Calculated properties

r2SCAN ΔSCF on r2SCAN+rVV10 geometries predicts that a Ti atom (in C6H18N3Ti; bonded to 3 N, and to O of the surface) of the adsorbed product of the step O-H* + Ti(NMe2)4 → O-Ti(NMe2)3* + HNMe2 on hydroxylated anatase TiO2(001) surface (4.7 terminal OH/nm²) (coverage 0.78 per nm²) (remark: its lab check passed, but had no case like this; the real surface's full reconstruction is left out; the product may have lower forms; less sure for a transition metal in a compound) has a Ti 2p3/2 binding energy shift relative to the substrate peak of -2.49 eV, a Ti 2p3/2 core-level shift excluding final-state screening, relative to the same line of the substrate of -2.75 eV and a final-state (screening) contribution to the Ti 2p3/2 binding energy shift from the substrate line of 0.26 eV.
r2SCAN ΔSCF on r2SCAN+rVV10 geometries gives a surface Ti atom (bonded to 8 Si, and to F of the adsorbate; 0.1 Å above the adsorbate-free surface's top heavy atom) beside intact adsorbed WF6 on bare C54-TiSi2(001) (coverage 0.64 per nm²) (remark: its lab check passed, but had no case like this; the thin slab distorts; the surface is metastable, as it has a lower form; at best metastable, as a reacted form is lower) a Ti 2p3/2 binding energy shift relative to the substrate peak of 0.94 eV, a Ti 2p3/2 core-level shift excluding final-state screening, relative to the same line of the substrate of 1.23 eV and a final-state (screening) contribution to the Ti 2p3/2 binding energy shift from the substrate line of -0.29 eV.
r2SCAN ΔSCF on r2SCAN+rVV10 geometries gives a surface Ti atom (bonded to 5 N, and to N of the adsorbate; level with the adsorbate-free surface's top heavy atom; one of 2 alike) beside intact adsorbed benzotriazole on clean TiN(100) slab (coverage 0.86 per nm²) (remark: its lab check passed, but had no case like this) a Ti 2p3/2 binding energy shift relative to the substrate peak of 0.12 eV, a Ti 2p3/2 core-level shift excluding final-state screening, relative to the same line of the substrate of 0.19 eV and a final-state (screening) contribution to the Ti 2p3/2 binding energy shift from the substrate line of -0.07 eV.
PBEsol ΔSCF on r2SCAN+rVV10 geometries gives a Ti atom (bonded to 4 Br, and to 2 O of the surface) of intact adsorbed TiBr4 on amorphous Al2O3 with 7.2 OH groups/nm² (coverage 0.90 per nm²) (remark: not checked against measurements; one small patch, and a learned potential made the glass; the surface is metastable, as it has a lower form; partly dissociated, with a bond stretched by over 18%; a bond of the surface opens; less sure, as electrons probably drifted into a level that the hole pulls down; less sure for a transition metal in a compound) a Ti 2p3/2 binding energy shift relative to Ti bonded to 4 Br in gas-phase TiBr4 of -1.57 eV.
RPBE ΔSCF on r2SCAN+rVV10 geometries gives a Ti atom (in Cl3Ti; bonded to 3 Cl, and to Ru of the surface) of the adsorbed product of the step TiCl4 → TiCl3* + Cl* on clean Ru(0001) (coverage 0.99 per nm²) (remark: not checked against measurements; the product may have lower forms; less sure for a transition metal in a compound) a shift in Ti 2p3/2 core ionisation energy (binding energy plus adsorbate-free surface work function) relative to titanium attached to 4 Cl in TiCl4 gas of -5.18 eV.
r2SCAN ΔSCF on r2SCAN+rVV10 geometries predicts that a Ti atom (bonded to 4 Br, and to 3 Cu of the surface) of intact adsorbed TiBr4 on clean Cu(111) (coverage 1.14 per nm²) (remark: not checked against measurements; less sure for a transition metal in a compound) has a shift in Ti 2p3/2 core ionisation energy (binding energy plus adsorbate-free surface work function) relative to titanium attached to 4 Br in TiBr4 gas of -4.40 eV, a Ti 2p3/2 BE shift due to initial-state effects, relative to Ti with bonds to 4 Br in TiBr4 vapor, with the adsorbate-free surface's WF added of -0.93 eV and a core-hole screening part of ΔEB(Ti 2p3/2) relative to Ti coordinated by 4 Br in TiBr4(g), with the adsorbate-free work function Φ added of -3.47 eV.
r2SCAN ΔSCF on r2SCAN+rVV10 geometries predicts that a Ti atom (bonded to 4 O, and to Ru of the surface) of intact adsorbed Ti(OMe)4 on bare RuAl(110) (coverage 1.00 per nm²) (remark: not checked against measurements; less sure for a transition metal in a compound) has a core-level Ti 2p3/2 binding-energy shift (relative to Ti bonded to 4 O in gaseous Ti(OMe)4, after adding the adsorbate-free surface's work function) of -2.72 eV, an initial-state part of the Ti 2p3/2 shift (relative to Ti bonded to 4 O in gaseous Ti(OMe)4, after adding the adsorbate-free surface's work function) of 0.57 eV and a final-state (screening) part of the Ti 2p3/2 shift (relative to Ti bonded to 4 O in gaseous Ti(OMe)4, after adding the adsorbate-free surface's work function) of -3.29 eV.
HSE06 ΔSCF on r2SCAN+rVV10 geometries gives a Ti atom (bonded to 4 I) of gaseous titanium tetraiodide (TiI4) (isolated molecule) (remark: less sure for a transition metal in a compound) a Ti 2p3/2 binding energy shift relative to Ti bonded to 4 Cl in gas-phase TiCl4 of -1.88 eV.
RPBE ΔSCF on r2SCAN+rVV10 geometries predicts that a Ti atom (in C8H23N4Ti; bonded to H and 4 N) of reacted Ti(NMe2)4 (split into C8H23N4Ti (on W) and H (on W)) on clean W(110) (coverage 0.88 per nm²) (remark: not checked against measurements; other products may be lower; less sure for a transition metal in a compound) has a core-level Ti 2p3/2 binding-energy shift (relative to Ti bonded to 4 N in gaseous Ti(NMe2)4, after adding the adsorbate-free surface's work function) of -0.85 eV.
PBEsol ΔSCF on r2SCAN+rVV10 geometries gives a Ti atom (bonded to 4 O, and to 2 Si of the surface) of intact adsorbed Ti(OMe)4 on unpassivated silicon (100) in the p(2×2) tilted-dimer structure (coverage 0.85 per nm²) (remark: not checked against measurements; less sure, as electrons probably drifted into a level that the hole pulls down; less sure for a transition metal in a compound) a core-level Ti 2p3/2 binding-energy shift (relative to Ti bonded to 4 O in gaseous Ti(OMe)4) of -0.76 eV.